La2SbAs [P4/mmm] by DFT-PBEsol => transverse speed of sound in a polycrystal 2.367 km/s, elastic Debye temperature 249.1 K